Calculated properties

BaSr(TeO3)2 (P1), NSP calculation by r²SCAN -> formation energy -2.05 eV per atom